Computed values

Calculations on the recoil ejection of HfF4 from the surface of fluorinated monoclinic HfO2(-111), with 18.3 F per nm², then modified (O replaced by 2 F: 2.3 per nm²) (kick along the outward normal to the group HfF4 as a whole with ligands that it shared with its neighbours, which has 3 Hf-F and 2 F-Hf bonds to the surface and whose Hf lies 1.52 Å below the highest atom, 1.31 nm² cell at 0 K) with r2SCAN molecular dynamics (remark: not checked against measurements; may be off, as the trajectory didn't conserve energy well; a weaker kick sends it skimming sideways, and might free it in the end; the threshold for a recoil of one of its atoms alone could be quite different) yield a threshold recoil energy Eth of 10.1 eV.
With r2SCAN molecular dynamics, we obtain for the recoil ejection of AlF2 from the surface of fluorinated α-Al2O3(0001), with 15.3 bridging F per nm², then modified (O replaced by 2 F: 1.5 per nm²) (kick along the outward normal to the group AlF2 as a whole, which has 3 Al-F bonds to the surface and whose Al lies 1.10 Å below the highest atom, 1.37 nm² cell at 0 K) (remark: not checked against measurements; the fragment may still share charge with the slab where its flight was stopped; the threshold for a recoil of one of its atoms alone could be quite different) a threshold recoil energy Eth of 11.2 eV and a ratio of the threshold recoil energy Tth to the fixed-atom removal energy E_rem of 1.30.